First-principles data

We ran r2SCAN+rVV10 on triclinic C₁₁H₆Cl₂FN (P1̄, #2) and found that its formation energy per atom is -0.12 eV/atom.